When copper aluminum gallium oxide (Cu2Al3GaO8) (R-3m, rhombohedral) is calculated with r2SCAN meta-GGA (remark: doubtful: the cell's symmetry or starting geometry may have kept it from a lower structure), the E_form is -2.29 eV/atom.